We ran optB86b-vdW on AlSiTe (space group R-3m) and found that its volume is 27.2 Å³/atom. When trigonal LiMg₂SbP (space group P3m1, no. 156) is calculated with rev-vdW-DF2, the volume is 22.7 Å³/atom. When tetragonal CuAuAl₂Te₄ (space group I-4, no. 82) (temperature: 600, bands: hse06, carriers: electrons, doping: 19) is calculated with strained cells' stresses (r2SCAN), the longitudinal modulus, as AMSET was given it is 86 GPa. When orthorhombic NaSiB₃ (space group Pnma, no. 62) is calculated with r2SCAN, the energy of formation is -0.01 eV/atom. We ran r2SCAN on a (1 1 1) slab of cubic Rb₂Ba₂Mg₇Ga₄F₂₄ (space group Fd-3m, no. 227) (remark: may be polar) and found that its surface energy is 0.59 J/m2. When GaAlF6 (space group P312) is calculated with r2SCAN, the bulk modulus is 96 GPa. When rocksalt burnt lime (space group Fm-3m, no. 225) is calculated with PBE0, the energy of formation is -3.02 eV/atom. In experiments on it, the formation enthalpy is -634.3 kJ/mol, or -3.287 eV/atom (rock-salt, 298 K). When rhombohedral TlPF₆ (thallous hexafluorophosphate) (space group R-3, no. 148) is calculated with the Bethe-Salpeter equation (on r2SCAN's bands), the binding energy of the lowest singlet exciton by the Bethe-Salpeter equation is 1.495 eV, the height of the first bright exciton above the lowest singlet is 0.000 meV, the separation of the lowest singlet from the first that isn't dark is 0.000 meV, the total oscillator strength of the first bright exciton is 11.97 per nm³, the best-polarised oscillator strength of the first bright exciton is 17.9 per nm³ and the height of the lowest singlet exciton above the lowest triplet is 1750.5 meV.